orthorhombic BaSrRu2O6 (Imm2) (ε_biax = +0.8% in the (001) plane) was studied in PBE, where its magnetization M equals 0.39 Bohr magnetons per atom.